Simulation summary

Ca2Pd2Ag (Immm), (001) surface by DFT-r2SCAN => work function 2.2 eV
tetragonal Hf4RuCu (P4/mmm, No. 123), (102) surface plane by DFT-r2SCAN => work function 4.1 eV